Relaxed structures from a DFT study of these cases:
- a Si dangling bond (backed by two C and one N) with added SH near the interface of nitrided SiO2 on 4H-SiC(11-20)
- a Si dangling bond (backed by two C and one N) near the interface of nitrided SiO2 on 4H-SiC(11-20)

They can include metastable forms and reference structures, such as a clean host or a free molecule. Learned potentials proposed many of the starting structures, and made any amorphous part.

A periodic cell (C68H4N12O60SSi107, charge +1, net moment 1 μB), relaxed in r2SCAN:
252
Lattice="10.6618 0 0 0 10.0772 0 0.2082 1.0451 27.3764" pbc="T T T"
Si 2.638 0.177 0.582
C 2.729 2.138 0.558
Si 0.953 2.888 0.624
Si 8.022 0.407 0.715
Si 9.952 5.393 0.67
Si 6.202 7.823 0.696
C 6.308 9.697 0.694
Si 6.274 2.862 0.77
N 0.878 4.65 0.847
Si 4.593 5.295 0.766
Si 0.937 7.849 0.759
N 1.01 9.612 0.849
N 7.858 2.158 0.906
N 6.217 4.614 0.893
N 4.629 7.046 0.904
N 10.013 7.143 0.895
C 0.046 2.136 2.128
C 8.94 4.676 2.121
C 7.209 7.18 2.147
C 3.622 9.667 2.122
Si 0.079 0.248 2.159
Si 5.38 0.272 2.186
C 5.353 2.155 2.24
Si 3.586 2.753 2.191
Si 8.916 2.786 2.166
C 3.588 4.65 2.214
Si 1.823 5.281 2.19
Si 7.169 5.294 2.187
C 1.878 7.162 2.214
Si 3.65 7.762 2.195
Si 8.983 7.808 2.17
C 8.966 9.709 2.154
Si 2.726 0.228 3.698
Si 8.075 0.258 3.723
C 2.7 2.126 3.722
C 8.069 2.159 3.746
Si 0.921 2.761 3.711
C 0.941 4.653 3.742
Si 9.824 5.292 3.715
C 9.835 7.192 3.744
Si 0.963 7.802 3.743
Si 6.304 7.808 3.72
C 0.944 9.694 3.736
C 6.29 9.7 3.723
Si 6.273 2.777 3.754
C 6.291 4.67 3.754
Si 4.496 5.284 3.751
C 4.522 7.183 3.761
Si 0.068 0.249 5.273
Si 5.401 0.249 5.264
C 0.056 2.142 5.269
C 5.388 2.144 5.286
Si 3.601 2.76 5.267
Si 8.939 2.772 5.282
C 3.611 4.65 5.285
C 8.946 4.66 5.269
Si 1.828 5.282 5.276
Si 7.165 5.294 5.282
C 1.847 7.178 5.282
C 7.179 7.187 5.271
Si 3.627 7.806 5.281
Si 8.957 7.811 5.276
C 3.619 9.694 5.261
C 8.949 9.698 5.274
C 2.723 2.142 6.817
C 8.055 2.147 6.826
Si 0.94 2.767 6.811
Si 6.271 2.772 6.821
C 0.949 4.654 6.818
C 6.282 4.66 6.824
Si 4.497 5.287 6.821
Si 9.83 5.291 6.811
C 4.51 7.182 6.825
C 9.841 7.184 6.816
Si 0.959 7.807 6.814
Si 6.289 7.811 6.808
C 0.952 9.694 6.823
C 6.282 9.698 6.811
Si 2.731 10.327 6.808
Si 8.063 10.331 6.814
C 1.846 7.182 8.348
C 7.176 7.185 8.345
C 5.389 2.147 8.356
C 10.721 2.142 8.351
Si 3.606 2.769 8.364
Si 8.938 2.77 8.367
C 3.615 4.657 8.358
C 8.947 4.657 8.354
Si 1.832 5.288 8.356
Si 7.165 5.294 8.36
Si 3.624 7.809 8.362
Si 8.956 7.81 8.353
C 3.616 9.698 8.357
C 8.949 9.697 8.357
Si 0.068 10.327 8.368
Si 5.397 10.332 8.351
C 2.722 2.145 9.91
C 8.052 2.147 9.911
Si 0.937 2.765 9.898
Si 6.271 2.775 9.896
C 0.946 4.653 9.89
C 6.282 4.662 9.897
Si 4.502 5.291 9.898
Si 9.827 5.287 9.898
C 4.517 7.187 9.901
C 9.845 7.182 9.884
Si 0.965 7.806 9.888
Si 6.295 7.813 9.887
C 0.954 9.694 9.918
C 6.285 9.7 9.885
Si 2.734 10.326 9.911
Si 8.065 10.332 9.902
C 10.714 2.14 11.426
C 5.397 2.159 11.429
C 3.628 4.665 11.432
C 8.931 4.653 11.441
Si 1.84 5.278 11.426
Si 7.154 5.297 11.444
C 1.859 7.183 11.405
C 7.183 7.194 11.417
Si 8.97 7.814 11.423
C 8.946 9.706 11.441
Si 5.41 10.335 11.428
Si 3.604 2.773 11.461
Si 8.929 2.76 11.467
Si 3.64 7.808 11.451
C 3.622 9.704 11.455
Si 10.726 10.321 11.475
C 9.894 7.188 12.944
C 2.681 2.15 13.031
Si 0.912 2.732 12.99
Si 6.26 2.78 13
C 0.938 4.635 12.964
C 6.274 4.671 13.02
Si 4.487 5.296 13.002
Si 9.853 5.304 12.952
C 4.559 7.18 13.014
Si 1 7.798 12.963
Si 6.325 7.81 12.985
C 6.303 9.707 12.972
Si 2.714 10.341 13.008
Si 8.08 10.316 13.02
C 8.038 2.143 13.058
C 0.959 9.684 13.067
N 2.009 7.109 14.219
N 10.604 2.011 14.284
N 5.223 2.144 14.262
N 3.491 4.626 14.304
N 7.334 7.152 14.276
N 9.022 9.596 14.349
Si 1.885 5.377 14.407
Si 8.947 7.833 14.432
Si 5.341 10.459 14.399
Si 9.051 2.809 14.531
Si 3.642 2.876 14.485
C 9.015 4.702 14.535
Si 7.248 5.392 14.475
Si 3.583 7.814 14.483
C 3.645 9.681 14.487
Si 10.625 10.34 14.562
H 3.134 10.036 15.393
O 6.279 10.104 15.65
O 0.924 5.165 15.723
O 9.675 7.144 15.73
O 6.465 4.938 15.81
Si 9.991 5.533 15.919
O 4.134 7.235 15.891
O 3.128 2.511 16.003
O 0.452 9.907 16.077
H 8.513 0.993 16.239
S 8.414 2.316 16.465
O 4.124 4.66 17.085
Si 5.713 4.992 17.225
Si 6.245 9.93 17.235
Si 3.266 3.335 17.423
O 9.511 5.131 17.402
Si 4.547 7.475 17.436
O 4.994 9.008 17.605
O 7.655 9.292 17.633
Si 0.519 9.948 17.724
O 5.788 6.5 17.79
O 6.14 1.254 17.966
O 1.813 3.61 18.04
O 0.436 1.409 18.156
O 6.345 3.908 18.228
O 1.916 9.346 18.269
O 3.334 7.216 18.469
O 10.007 9.158 18.529
O 4.093 2.572 18.596
Si 5.701 2.539 18.799
Si 0.895 2.682 19.007
Si 9.824 5.03 18.986
Si 8.469 9.291 19.027
O 0.404 6.018 19.337
Si 2.709 8.426 19.348
O 10.235 3.523 19.396
O 8.566 5.502 19.897
O 7.868 8.044 19.854
O 8.217 10.624 19.925
O 3.936 9.209 20.047
O 1.757 2.245 20.294
O 6.242 2.367 20.296
O 1.756 7.874 20.533
Si 0.635 6.748 20.768
Si 8.405 6.857 20.794
Si 7.16 1.21 20.973
O 9.879 7.363 21.265
Si 4.531 9.743 21.447
O 6.113 10.125 21.432
O 3.707 1.014 21.744
Si 2.333 1.843 21.731
O 1.025 5.663 21.909
O 8.02 1.934 22.144
O 7.439 6.605 22.054
O 1.168 0.977 22.467
O 4.278 8.586 22.55
O 2.679 3.143 22.637
O 9.657 4.088 22.636
Si 8.302 3.256 23.045
O 6.978 4.198 22.964
Si 10.824 5.112 23.167
Si 6.816 5.776 23.31
O 5.284 6.298 23.572
Si 4.934 7.879 23.84
O 10.166 6.325 23.98
O 6.39 8.529 24.048
Si 1.029 10.831 24.06
Si 2.319 3.369 24.194
O 1.181 4.495 24.25
O 10.143 10.706 24.441
O 1.915 9.57 24.509
O 8.584 2.779 24.578
O 7.668 5.971 24.687
O 1.67 2.03 24.829
O 8.887 8.243 25.038
O 7.567 10.514 25.025
O 3.601 3.748 25.087
Si 9.084 6.641 25.111
O 4.019 8.219 25.148
Si 8.903 1.324 25.189
Si 7.434 8.924 25.184
Si 2.855 9.169 25.757
Si 4.05 4 26.608
O 9.526 6.119 26.584
O 6.913 8.393 26.618
O 3.397 10.489 26.61
O 9.184 1.316 26.78
O 5.601 3.48 26.826
H 0.413 3.616 26.772
O 4.116 5.628 26.841
O 1.892 8.37 26.791
H 5.981 11.087 27.176

A periodic cell (C68H4N12O60SSi107), relaxed in r2SCAN:
252
Lattice="10.6618 0 0 0 10.0772 0 0.2082 1.0451 27.3764" pbc="T T T"
Si 2.643 0.172 0.595
C 2.733 2.133 0.563
Si 0.958 2.883 0.633
Si 8.026 0.402 0.726
Si 9.959 5.388 0.683
Si 6.207 7.818 0.707
C 6.313 9.691 0.698
Si 6.279 2.856 0.78
N 0.885 4.646 0.849
Si 4.599 5.29 0.776
Si 0.943 7.844 0.768
N 1.014 9.608 0.848
N 7.864 2.153 0.906
N 6.223 4.609 0.895
N 4.633 7.041 0.905
N 10.018 7.139 0.897
C 0.051 2.131 2.13
C 8.944 4.67 2.124
C 7.214 7.174 2.149
C 3.628 9.662 2.124
Si 0.085 0.242 2.168
Si 5.386 0.266 2.196
C 5.358 2.149 2.243
Si 3.593 2.747 2.2
Si 8.922 2.78 2.173
C 3.593 4.645 2.217
Si 1.83 5.276 2.199
Si 7.175 5.287 2.195
C 1.884 7.157 2.216
Si 3.655 7.756 2.205
Si 8.989 7.802 2.178
C 8.972 9.703 2.156
Si 2.73 0.222 3.707
Si 8.079 0.251 3.732
C 2.705 2.121 3.725
C 8.074 2.154 3.748
Si 0.929 2.755 3.718
C 0.946 4.648 3.744
Si 9.832 5.286 3.723
C 9.841 7.187 3.746
Si 0.968 7.797 3.75
Si 6.308 7.802 3.729
C 0.949 9.69 3.736
C 6.296 9.694 3.725
Si 6.282 2.77 3.76
C 6.295 4.664 3.756
Si 4.505 5.278 3.758
C 4.527 7.178 3.762
Si 0.071 0.243 5.278
Si 5.405 0.243 5.269
C 0.061 2.137 5.271
C 5.393 2.138 5.287
Si 3.611 2.754 5.272
Si 8.95 2.765 5.286
C 3.615 4.644 5.286
C 8.95 4.654 5.27
Si 1.838 5.276 5.28
Si 7.175 5.287 5.286
C 1.853 7.174 5.282
C 7.186 7.181 5.272
Si 3.631 7.8 5.286
Si 8.96 7.804 5.281
C 3.625 9.689 5.261
C 8.956 9.692 5.274
C 2.729 2.136 6.817
C 8.06 2.141 6.826
Si 0.952 2.76 6.811
Si 6.283 2.764 6.821
C 0.953 4.649 6.818
C 6.286 4.654 6.823
Si 4.508 5.28 6.821
Si 9.842 5.284 6.811
C 4.516 7.177 6.824
C 9.848 7.178 6.815
Si 0.962 7.8 6.815
Si 6.292 7.803 6.809
C 0.959 9.689 6.821
C 6.289 9.691 6.81
Si 2.735 10.32 6.81
Si 8.067 10.324 6.815
C 1.852 7.176 8.346
C 7.183 7.179 8.343
Si 8.959 7.802 8.348
Si 5.401 10.323 8.348
C 0.065 2.136 8.351
C 5.395 2.141 8.354
Si 3.618 2.762 8.36
Si 8.951 2.762 8.364
C 3.619 4.651 8.357
C 8.951 4.65 8.351
Si 1.843 5.281 8.352
Si 7.177 5.285 8.355
Si 3.628 7.802 8.358
C 3.623 9.691 8.354
C 8.957 9.691 8.354
Si 0.072 10.32 8.364
C 2.729 2.137 9.908
C 8.058 2.14 9.908
Si 0.948 2.757 9.892
Si 6.282 2.766 9.89
C 0.952 4.646 9.887
C 6.287 4.655 9.894
Si 4.513 5.284 9.89
Si 9.837 5.279 9.89
C 4.524 7.18 9.897
C 9.852 7.175 9.879
Si 0.969 7.797 9.881
Si 6.3 7.804 9.88
C 0.962 9.687 9.915
C 6.292 9.692 9.88
Si 2.739 10.318 9.903
Si 8.07 10.323 9.894
C 10.721 2.131 11.425
C 5.404 2.151 11.426
C 8.937 4.644 11.435
C 3.635 4.658 11.427
Si 1.849 5.27 11.417
Si 7.164 5.29 11.432
C 1.865 7.176 11.401
C 7.19 7.187 11.411
Si 3.646 7.8 11.44
Si 8.977 7.806 11.413
C 3.629 9.697 11.45
C 8.952 9.699 11.435
Si 5.416 10.326 11.415
Si 3.614 2.766 11.451
Si 8.938 2.752 11.459
Si 10.732 10.311 11.466
Si 9.86 5.295 12.938
C 9.901 7.177 12.935
C 2.691 2.142 13.029
Si 0.921 2.722 12.983
Si 6.268 2.773 12.989
C 0.945 4.626 12.961
C 6.279 4.663 13.014
Si 4.493 5.289 12.991
C 4.566 7.172 13.008
Si 1.007 7.789 12.953
Si 6.332 7.802 12.973
C 6.309 9.699 12.962
Si 2.721 10.332 12.998
Si 8.088 10.305 13.012
C 8.044 2.136 13.059
C 0.967 9.675 13.064
N 2.016 7.102 14.218
N 10.618 2.001 14.288
N 5.237 2.143 14.267
N 3.501 4.622 14.303
N 7.337 7.142 14.272
N 9.031 9.577 14.331
Si 1.89 5.369 14.398
Si 8.954 7.823 14.416
Si 5.352 10.451 14.383
Si 9.066 2.796 14.523
Si 3.651 2.871 14.471
C 9.018 4.693 14.526
Si 7.255 5.385 14.457
Si 3.59 7.81 14.47
C 3.655 9.677 14.479
Si 10.62 10.325 14.552
H 3.142 10.032 15.383
O 6.302 10.102 15.628
O 0.93 5.155 15.719
O 9.681 7.136 15.719
O 6.477 4.916 15.806
Si 9.996 5.525 15.907
O 4.144 7.246 15.89
O 3.139 2.514 15.999
O 0.453 9.907 16.077
S 8.6 2.171 16.474
H 7.478 2.897 16.511
O 4.126 4.672 17.095
Si 5.713 5.01 17.212
Si 6.288 9.944 17.207
Si 3.273 3.337 17.411
O 9.529 5.159 17.409
Si 4.571 7.506 17.424
O 5.019 9.039 17.596
O 7.656 9.258 17.646
Si 0.523 9.943 17.717
O 5.807 6.515 17.774
O 6.183 1.282 17.928
O 1.827 3.612 18.044
O 0.465 1.402 18.166
O 6.352 3.911 18.206
O 1.919 9.334 18.264
O 3.374 7.233 18.475
O 10.018 9.16 18.541
O 4.104 2.564 18.581
Si 5.709 2.538 18.784
Si 0.911 2.683 19.009
Si 9.845 5.036 18.983
Si 8.477 9.291 19.027
O 0.431 6.012 19.349
Si 2.725 8.433 19.345
O 10.249 3.524 19.393
O 8.591 5.508 19.905
O 7.888 8.054 19.88
O 8.221 10.63 19.919
O 3.938 9.239 20.046
O 1.771 2.255 20.303
O 6.246 2.369 20.282
O 1.784 7.869 20.538
Si 0.66 6.746 20.776
Si 8.43 6.861 20.805
Si 7.168 1.217 20.966
O 9.906 7.365 21.273
O 6.119 10.138 21.435
Si 4.537 9.754 21.451
Si 2.338 1.851 21.742
O 3.715 1.024 21.764
O 1.044 5.666 21.925
O 8.028 1.947 22.132
O 7.463 6.606 22.063
O 1.173 0.981 22.471
O 4.29 8.587 22.544
O 2.679 3.152 22.648
O 9.67 4.091 22.64
Si 8.313 3.261 23.046
O 6.989 4.203 22.964
Si 10.833 5.117 23.178
Si 6.829 5.781 23.316
O 5.294 6.302 23.565
Si 4.939 7.882 23.841
O 10.168 6.33 23.983
O 6.395 8.53 24.049
Si 1.032 10.831 24.067
Si 2.324 3.373 24.209
O 1.187 4.501 24.264
O 10.145 10.708 24.439
O 1.921 9.572 24.51
O 8.591 2.777 24.575
O 7.675 5.971 24.694
O 1.669 2.033 24.833
O 8.889 8.245 25.039
O 7.57 10.515 25.014
O 3.609 3.746 25.095
Si 9.09 6.644 25.123
O 4.019 8.22 25.141
Si 8.905 1.322 25.195
Si 7.436 8.926 25.191
Si 2.857 9.171 25.766
Si 4.055 3.996 26.623
O 9.536 6.118 26.588
O 6.913 8.395 26.619
O 3.4 10.49 26.61
O 9.183 1.31 26.781
O 5.608 3.476 26.828
H 0.423 3.615 26.776
O 4.124 5.624 26.844
O 1.892 8.369 26.79
H 5.983 11.083 27.184

A periodic cell (C68H4N12O60SSi107), relaxed in r2SCAN:
252
Lattice="10.6618 0 0 0 10.0772 0 0.2082 1.0451 27.3764" pbc="T T T"
Si 2.637 0.175 0.595
C 2.727 2.136 0.562
Si 0.952 2.886 0.633
Si 8.019 0.405 0.726
Si 9.953 5.391 0.683
Si 6.2 7.821 0.707
C 6.306 9.694 0.699
Si 6.272 2.859 0.78
N 0.879 4.649 0.849
Si 4.593 5.293 0.776
Si 0.937 7.848 0.769
N 1.007 9.611 0.848
N 7.857 2.156 0.906
N 6.216 4.612 0.895
N 4.627 7.044 0.905
N 10.012 7.142 0.897
C 0.045 2.134 2.13
C 8.938 4.673 2.124
C 7.208 7.178 2.15
C 3.622 9.665 2.125
Si 0.078 0.245 2.168
Si 5.379 0.269 2.197
C 5.352 2.153 2.243
Si 3.587 2.751 2.201
Si 8.915 2.783 2.173
C 3.587 4.648 2.217
Si 1.823 5.279 2.199
Si 7.169 5.291 2.196
C 1.878 7.16 2.216
Si 3.649 7.759 2.205
Si 8.982 7.805 2.178
C 8.965 9.707 2.156
Si 2.723 0.225 3.708
Si 8.073 0.255 3.732
C 2.698 2.124 3.725
C 8.068 2.157 3.748
Si 0.923 2.759 3.718
C 0.939 4.651 3.744
Si 9.826 5.289 3.724
C 9.834 7.191 3.746
Si 6.302 7.805 3.73
C 0.942 9.693 3.737
C 6.29 9.697 3.726
Si 6.275 2.774 3.761
C 6.289 4.667 3.757
Si 4.498 5.281 3.759
C 4.521 7.182 3.763
Si 0.961 7.8 3.75
Si 0.065 0.246 5.279
Si 5.398 0.246 5.27
C 0.054 2.14 5.271
C 5.386 2.141 5.287
Si 3.604 2.758 5.272
Si 8.943 2.768 5.286
C 3.609 4.647 5.287
C 8.943 4.658 5.271
Si 1.831 5.28 5.28
Si 7.168 5.29 5.287
C 1.846 7.177 5.283
C 7.179 7.185 5.273
Si 3.624 7.804 5.287
Si 8.954 7.807 5.282
C 3.618 9.692 5.261
C 8.949 9.696 5.275
C 2.722 2.14 6.817
C 8.053 2.144 6.825
Si 0.946 2.764 6.81
Si 6.276 2.768 6.822
C 0.947 4.652 6.818
C 6.279 4.657 6.824
Si 4.502 5.284 6.822
Si 9.835 5.287 6.812
C 4.509 7.18 6.824
C 9.841 7.182 6.816
Si 0.956 7.804 6.815
Si 6.285 7.806 6.81
C 0.952 9.692 6.822
C 6.282 9.694 6.812
Si 2.728 10.323 6.811
Si 8.06 10.327 6.815
C 10.72 2.14 8.349
C 1.845 7.18 8.346
C 7.176 7.182 8.344
Si 8.952 7.805 8.35
Si 5.393 10.327 8.349
C 5.388 2.144 8.354
Si 3.611 2.765 8.36
Si 8.944 2.765 8.363
C 3.613 4.654 8.357
C 8.945 4.654 8.353
Si 1.836 5.285 8.352
Si 7.17 5.289 8.357
Si 3.621 7.805 8.359
C 3.616 9.695 8.355
C 8.95 9.694 8.354
Si 0.065 10.324 8.365
C 2.722 2.141 9.908
C 8.051 2.143 9.906
Si 0.941 2.76 9.89
Si 6.275 2.77 9.89
C 0.946 4.65 9.887
C 6.281 4.659 9.895
Si 4.506 5.287 9.891
Si 9.831 5.282 9.892
C 4.517 7.184 9.897
C 9.845 7.178 9.881
Si 0.962 7.802 9.881
Si 6.292 7.808 9.881
C 0.954 9.691 9.915
C 6.285 9.696 9.883
Si 2.731 10.322 9.905
Si 8.062 10.326 9.895
C 10.713 2.136 11.421
C 5.397 2.154 11.425
C 8.931 4.648 11.438
C 3.628 4.662 11.428
Si 1.843 5.276 11.416
Si 7.157 5.293 11.434
C 1.857 7.182 11.401
C 7.182 7.191 11.412
Si 3.639 7.804 11.441
Si 8.969 7.809 11.414
C 8.945 9.701 11.436
Si 5.408 10.33 11.419
Si 3.607 2.769 11.451
Si 8.931 2.754 11.456
C 3.621 9.7 11.452
Si 10.725 10.316 11.467
Si 9.855 5.298 12.942
C 9.893 7.182 12.941
C 2.682 2.144 13.027
Si 0.914 2.729 12.978
Si 6.258 2.775 12.991
C 0.939 4.632 12.959
C 6.275 4.666 13.017
Si 4.488 5.291 12.992
C 4.559 7.175 13.007
Si 0.998 7.797 12.954
Si 6.325 7.805 12.975
C 6.301 9.703 12.97
Si 2.711 10.335 13.001
Si 8.08 10.308 13.008
C 8.036 2.137 13.05
C 0.955 9.683 13.068
N 2.007 7.106 14.214
N 10.611 2.018 14.282
N 5.221 2.142 14.259
N 3.493 4.623 14.301
N 7.334 7.148 14.271
N 9.019 9.592 14.341
Si 1.887 5.373 14.393
Si 8.945 7.834 14.42
Si 5.339 10.456 14.391
Si 9.046 2.793 14.513
Si 3.64 2.872 14.472
C 9.016 4.692 14.536
Si 7.249 5.389 14.463
Si 3.583 7.807 14.468
C 3.646 9.674 14.483
Si 10.613 10.345 14.561
H 3.131 10.027 15.387
O 0.928 5.168 15.719
O 9.669 7.145 15.729
O 6.275 10.118 15.652
O 6.467 4.95 15.807
Si 9.997 5.539 15.899
O 4.129 7.215 15.88
O 3.124 2.513 16
O 0.463 9.909 16.074
S 8.354 2.087 16.373
H 8.8 3.169 17.026
O 4.12 4.663 17.084
Si 5.709 4.99 17.213
Si 6.237 9.921 17.229
Si 3.259 3.339 17.411
O 9.531 5.126 17.399
Si 4.534 7.468 17.42
O 4.972 9.002 17.578
O 7.618 9.246 17.652
Si 0.502 9.964 17.713
O 5.771 6.491 17.801
O 6.103 1.215 18.016
O 1.809 3.621 18.04
O 0.426 1.426 18.157
O 6.349 3.886 18.198
O 1.897 9.367 18.283
O 3.316 7.224 18.456
O 9.993 9.175 18.527
O 4.079 2.586 18.599
Si 5.686 2.535 18.797
Si 0.894 2.694 19.007
Si 9.841 5.057 18.987
Si 8.455 9.308 19.023
O 0.423 6.035 19.343
Si 2.708 8.439 19.338
O 10.231 3.54 19.39
O 8.579 5.536 19.889
O 7.876 8.08 19.896
O 8.208 10.655 19.908
O 3.945 9.213 20.035
O 1.744 2.264 20.305
O 6.234 2.397 20.299
O 1.773 7.885 20.542
Si 0.651 6.761 20.778
Si 8.419 6.879 20.807
Si 7.154 1.232 20.962
O 9.897 7.375 21.276
Si 4.532 9.749 21.437
O 6.11 10.146 21.425
O 3.697 1.016 21.731
Si 2.326 1.849 21.736
O 1.032 5.67 21.917
O 8.021 1.948 22.135
O 7.457 6.607 22.064
O 1.164 0.981 22.471
O 4.286 8.594 22.542
O 2.681 3.144 22.646
O 9.661 4.095 22.634
Si 8.305 3.263 23.046
O 6.981 4.206 22.967
Si 10.825 5.119 23.173
Si 6.821 5.784 23.318
O 5.287 6.307 23.565
Si 4.934 7.888 23.839
O 10.162 6.33 23.983
O 6.391 8.534 24.048
Si 1.026 10.834 24.067
Si 2.321 3.372 24.205
O 1.184 4.501 24.252
O 10.139 10.709 24.441
O 1.915 9.575 24.511
O 8.588 2.781 24.574
O 7.669 5.975 24.696
O 1.663 2.036 24.832
O 8.883 8.247 25.038
O 7.564 10.519 25.016
O 3.603 3.749 25.094
Si 9.084 6.646 25.123
O 4.014 8.226 25.14
Si 8.9 1.326 25.196
Si 7.431 8.93 25.191
Si 2.852 9.174 25.766
Si 4.048 3.999 26.622
O 9.531 6.122 26.588
O 6.907 8.399 26.619
O 3.394 10.494 26.61
O 9.177 1.315 26.782
O 5.601 3.48 26.828
H 0.417 3.619 26.776
O 4.117 5.627 26.843
O 1.887 8.373 26.79
H 5.976 11.087 27.184
